DFT results

| Formula | Symmetry | System | Functional | Remark | Result |
|---|---|---|---|---|---|
| CoSc5Se5(010) surface | C2/m | - | DFT (r2SCAN) | on (010), with the saddle 0.82 eV below the gas | dissociative adsorption barrier of gas-phase NH3 (r2SCAN) 0.00 eV |
| HfCu2Si2 | I4/mmm | - | DFT (r2SCAN) | - | atomic volume 14.0 Å3/atom |
| BaGdFe3B3F | P4/nmm | - | DFT (r2SCAN) | - | atomic volume 14.1 Å3/atom |
| NbFeAl | Imma | - | DFT (r2SCAN) | - | compression modulus 162 GPa |
| BiAsO4 | I41/amd | - | hybrid DFT (HSE06) | - | calculated band gap 4.93 eV |
| Mg2SnSe4 | P4122 | - | hybrid DFT (HSE06) | - | calculated band gap 1.62 eV |
| LiTh2N3 | Immm | - | DFT (PBEsol) | - | compression modulus 162 GPa |
| V8Si8As7Te | P4mm | - | revTPSS | - | atomic volume 14.3 Å3/atom |
| Sr2PaN3 | Fddd | - | hybrid DFT (HSE06) | - | calculated direct band gap 2.35 eV; calculated E_gap with SO coupling 2.18 eV |
| Heusler Co2ZrSn | - | isolated Cu solute atom | DFT (r2SCAN) | - | enthalpy of solution of Cu 0.24 eV; ΔH_sol(Cu) at saturation 0.31 eV; Cu solute misfit volume ΔV 5.5 Å^3; enthalpy of solution at saturation relative to that from the pure element 0.07 eV |
| RuTaO4 | I4_1md | - | DFT (r2SCAN) | the magnetic order is undecided | maximum magnetic moment on an individual atom 0.59 μB; net magnetization 0.17 T; absolute value of the spin polarization at EF 100 %; energy by which FM order is favored over the best competing order 1 meV per magnetic atom |
| Hf2GaB2Bi | Imm2 | - | DFT (PBEsol) | - | net magnetic moment μ 0.00 μB per atom |